Simulation summary

| formula | symmetry | system | theory | remark | result |
|---|---|---|---|---|---|
| adsorbate-free W(110) | - | Si atom (bonded to C and 3 Cl) of intact adsorbed Si(nPr)Cl3, areal coverage of 0.88 per square nanometer | r²SCAN on r²SCAN+rVV10 geometries | at best metastable, as a reacted form is lower | ground-state QTAIM charge of Si 2.79 e; Bader atomic charge q(Si) in the core-hole final state, hole charge counted 1.79 e; increase in the adsorbate's Bader electron population with the core hole (an overestimate of the charge transfer) 0.78 |
| fluorinated monoclinic ZrO2(-111), with 18.0 F per nm² | - | reaction Zr* + 4 F* + 2 Hacac(g) → Zr vacancy + ZrF2(acac)2(g) + 2 HF(g) at a top Zr atom (originally bonded to 6 F; already out on the surface, 6.4 Å from its lattice site), in a rebuilt form of the surface, 1.33 nm² cell | r²SCAN+rVV10 | this method missed its lab check on which materials etch; the last uptake includes an O atom's return to its site; the surface has many rebuilt forms, and lower ones may exist; the surface is metastable, as it has a lower form | overall reaction energy per atom removed 2.10 eV |
| Al$_2$Pt | Fm-3m | migration of the aluminum vacancy, self-diffusion, chemical potentials bounded by the elemental phases or spontaneous vacancy formation, competing compounds not considered | RPBE on r²SCAN geometries | the same calculation in r2SCAN missed its lab check; diffusion in real samples may be far faster | activation energy for diffusion including vacancy formation in the platinum-rich limit 1.71 eV; activation energy for diffusion including vacancy formation in the aluminum-rich limit 3.03 eV |
| amorphous In-Ga oxide (In:Ga = 1:2) | - | In atom (bonded to 5 O; 2.44 Å from the defect) at interstitial H (charge +1; as a hydroxyl; nearest metals Ga at 2.3 Å, In at 2.4 Å, In at 2.6 Å, Ga at 2.7 Å and In at 2.9 Å) | DFT-r2SCAN | not checked against measurements; a learned potential made the glass; without the cell's charged background, about 0.2 eV higher per unit of positive charge; with the core hole its sign may differ | In 1s binding energy shift without final-state effects, relative to the In average in the defect-free film -0.06 eV; In 1s binding energy shift without final-state effects, relative to the same atom in the absence of the defect 0.06 eV |
| reaction Ti(CH3)2Cp2(g) + 2/3 Si3H8(g) → TiSi2(s) + 4 CH3CCH(g) + 8/3 H2(g) | - | - | ωB97M(2) with measured sublimation enthalpies and rev-vdW-DF2's formation energy of the solid | the same calculation in ωB97M-V missed its lab check | heat of reaction at 298 K (ΔH) 4.92 eV |
| the aqueous cleavage of the Ge-O bond of Ge(OGeH3)2(OH)-OGeH3 (a cluster model of GeO2) by H3PO4 | - | 3 further explicit waters, etchant at 1 mol/L, associative path | PBE0-D3(BJ)/SMD//B3LYP-D4 | this method missed its lab check | maximum Gibbs energy rise from the reactants or any minimum to a later transition state at 25 °C 38.8 kJ mol⁻¹; lg(k/s⁻¹) per bond from Eyring theory at 25 °C and c(etchant) = 1 mol/L 6.0 |
| monoclinic HfO$_2$ | P2$_1$/c | defect pair of a vacancy on the oxygen sublattice and an interstitial hydrogen atom, O site in a shell of 3 Hf, mean radius 2.08 Å, charge states +3 and +2 with net moments of 0 μB and 1 μB respectively | HISS | one charge is never the lowest (negative U); the pair isn't bound at some charges; from an extrapolated curve; such barriers missed their lab check, and real ones can be far lower | electron capture barrier E$_b$ (classical, CCD, initial charge state q = +3) 0.27 eV |
| hydrogen interstitial defect in a-In-Ti-O, In/Ti = 5/1 | - | 155-atom model no. 1, E$_F$ = E$_{CBM}$, chemical potential from ½H$_2$ | DFT-HSE06 | a learned potential made the glass; not checked against measurements | lowest defect formation energy over all sites, charge state +1 -1.33 eV; minimum formation energy across sites in the -1 charge state, excluding non-hydride configurations at -1 0.48 eV |
| bare monoclinic ZrO2(-111) | - | F atom (bonded to Zr of the surface) of reacted SF4 (split into F3S (on O and Zr) and F (on Zr)), coverage 0.75 per nm² | PBEsol ΔSCF on r²SCAN+rVV10 geometries | its lab check passed, but had no case like this; other products may be lower | binding energy E$_b$ of the fluorine 1s level with respect to the vacuum level of the surface without adsorbates (calibrated to one measured line) 689.13 eV |
| Rh | Fm-3m | brittle cleavage along a (111) sheet of Pt solutes occupying Rh lattice sites, 4.0 Pt atoms/nm² (1 per 4 primitive surface cells), charge-neutral supercell, cleaved between atomic layers 2.19 Å apart | PBEsol on rescaled r²SCAN geometries | the same calculation in r2SCAN missed its lab check; may be of another magnetic state | E$_{seg}$ per Pt atom (bulk → relaxed cleavage surface, negative values weaken cohesion) -0.37 eV; relative change in relaxed cleavage energy compared with the pristine crystal -4.9 % |
| Si–O bond cleavage in Si(OSiH$_3$)(OH)F-OSiH$_3$ (a cluster model of SiO$_2$) by H$_2$F$_3$⁻ in aqueous solution | - | 3 added explicit waters, c(etchant) = 1 mol/L, along the associative path | ωB97M-V/C-PCM//B3LYP-D4 | this method missed its lab check; in ωB97M-V/SMD it lies below a neighboring minimum, so is no barrier from that side | G(TS2) − G(separated reactants) for H transfer at 25 °C 38.0 kJ mol⁻¹ |
| Ru | P63/mmc | ordered alloy with Ta on 1 of 16 Ru sites, neutral Ru15Ta cell of symmetry P-6m2 | RPBE | - | average lattice parameter a referred to the host unit cell 2.748 Å; average lattice constant ⟨c⟩ in terms of the host cell 4.349 Å |
| [WO$_2$(C$_9$H$_6$NO)(OH)$_2$]⁻ in aqueous solution | - | octahedral, singlet, ligand bound by 1 phenolic O and 1 ring N; ligand, in any protonation state: 8-hydroxyquinolinate | ωB97M-V/SMD//B3LYP-D4 with 12 explicit outer waters | - | total IAO charge on the outer water molecules -0.29 e |
| nitrogen ingress at the Al/Rh-terminated (110) face of RhAl | - | nitrogen coverage 1.3 nm⁻², from the most favorable site on the surface to the most favorable one at most 2.15 Å beneath it | RPBE + harmonic transition-state theory on rescaled rev-vdW-DF2 geometries and vibrations | not checked against measurements | base-10 logarithm of the rate constant in s⁻¹ at 200 °C -7.0; base-10 logarithm of the rate constant in s⁻¹ at 300 °C -3.5; base-10 logarithm of the rate constant in s⁻¹ at 400 °C -1.1 |
| gaseous TiF4(SMe2) | - | name: (dimethyl sulfide)tetrafluorotitanium | G0W0@ωB97X-D3(BJ)//ωB97X-D3(BJ) | not checked against measurements | binding energy of occupied level 7, counted from the highest, with levels of like energy grouped 15.0 eV; binding energy of occupied level 8, counted from the highest, with levels of like energy grouped 15.3 eV; binding energy of occupied level 9, counted from the highest, with levels of like energy grouped 15.4 eV; binding energy of occupied level 10, counted from the highest, with levels of like energy grouped 15.5 eV; binding energy of occupied level 11, counted from the highest, with levels of like energy grouped 15.6 eV; binding energy of occupied level 12, counted from the highest, with levels of like energy grouped 16.0 eV |
| a-Ga-Zn-O (cation ratio Ga:Zn = 1:1) | - | O atom (bonded to 1 Ga and 2 Zn; 2.86 Å from the defect) at an O vacancy holding one H (charge +1; as H on metal; the missing O was bonded to 2 Ga and 1 Zn; nearest metals Ga at 1.8 Å, Zn at 2.1 Å, Ga at 2.8 Å, Zn at 2.9 Å and Ga at 3.2 Å) | LAK on r²SCAN geometries | such values missed their lab check; a learned potential made the glass | C_Q (e²qQ/h) of ¹⁷O 4.30 MHz |